First-principles data

When chalcopyrite ZnSiAs2 is calculated with r2SCAN, the mass per unit volume is 4.71 g/cm^3 and the ΔE vs. competing phases is -111 meV atom⁻¹. In experiments on it, the density is 4.7 g/cm³ (chalcopyrite).
When interstitial magnesium in Bi2GeS4 in R-3m is calculated with the study of a defect (r2SCAN+rVV10, against HSE06's band edges), the formation energy of the defect with the Fermi level at mid-gap, under growth conditions that favour it is 0.33 eV and the interstitial E_f at E_F = E_g/2 (elemental chemical potential) is -2.60 eV.
We ran HSE06, as a correction to r2SCAN+rVV10 on a K2P3(111) slab in Fmmm and found that its ionization energy (HSE06) is 2.90 eV and its HSE06 electron affinity is 1.63 eV.
We ran r2SCAN on Sc2Zr5O13 in R3 and found that its average volume per atom is 11.4 A^3/atom.
We ran a hydrogen-like model (on r2SCAN's band mass) on interstitial silver in K2Zn2O3 in P2_1/c (remark: a hydrogen-like estimate) and found that its donor level below the CBM is 0.04 eV.
When BiAuO2 in Cmcm is calculated with r2SCAN, the mass per unit volume is 9.32 g/cm^3, the ΔE vs. competing phases is 115 meV atom⁻¹ and the E_coh per atom is 3.60 eV atom⁻¹.
When Tl9NdTe6 in I4/m is calculated with r2SCAN+rVV10 (remark: 4f moments left out), the total magnetic moment per atom is 0.00 μ_B/atom.
When BaGa2SiS6 in P1 is calculated with r2SCAN+rVV10, the mass per unit volume is 3.64 g/cm^3, the ΔE vs. competing phases is -18 meV atom⁻¹ and the E_coh per atom is 4.40 eV atom⁻¹. When BaGa2SiS6 (trigonal, R3) is measured, the density is 3.622 g/cm³ (calculated from lattice parameters, X-ray).
When Ti11O14 in C2/m is calculated with r2SCAN, the mass per unit volume is 4.98 g/cm^3, the ΔE vs. competing phases is 62 meV atom⁻¹, the E_coh per atom is 6.61 eV atom⁻¹ and the electronic density of states at the Fermi level N(E_F) is 0.34 per eV per atom.
We ran r2SCAN+rVV10 on interstitial magnesium in Ga2SiTe in I-42d (remark: with the framework broken) and found that its binding energy E_b of one inserted Mg atom is -1.46 eV.
When ZrCuSiAs in P4/nmm is calculated with PBEsol, the heat of formation is -0.69 eV atom⁻¹.
When Au as a dilute alloying solute in Y15AuSi16 in Cmm2 is calculated with r2SCAN (remark: with the Au on Si), the solution energy E_sol of the solute is -1.17 eV, the dopant solution energy at the solubility limit is 0.31 eV, the change in supercell volume induced by a single dopant atom is 8.1 Å³ and the binding energy of the impurity-vacancy pair is -0.08 eV.